First-principles data

r²SCAN gives a TlPS₃(110) slab [Immm] (10.2 Å film) a valence band maximum below the vacuum level of 5.94 eV.
r²SCAN+D3(BJ) predicts that a sheet of TeSe2 [R-3m] (3 layers) has a valence band maximum below the vacuum level of 5.64 eV.